{"compound": "tetragonal ordered ReW₀.₅Mo₀.₅O₆", "space_group": "P4mm", "method": "GGA-PBE", "mean atomic volume [A^3/atom]": 13.8}
{"compound": "rhombohedral diindium trioxide", "system": "lead dopant on an indium site (PbIn), substitution level 1/12", "method": "TPSS", "remark": "doubtful: it includes the strain energy of another functional's geometry", "substitution energy [eV]": 1.85}
{"compound": "cubic Ni (nickel)", "space_group": "Fm3̄m", "system": "(110) slab, 8.6 Å thick film", "method": "GGA-PBEsol", "average nearest-neighbor distance [Å]": 2.384, "vertical distance between the film's topmost and bottommost nuclei [Å]": 7.163, "shortest interatomic distance d_min [Å]": 2.367}
{"compound": "rhombohedral ordered Hg₀.₅Zn₀.₅S₀.₅Se₀.₅", "space_group": "R3m", "method": "GGA-PBE", "formation enthalpy [eV atom⁻¹]": -0.46}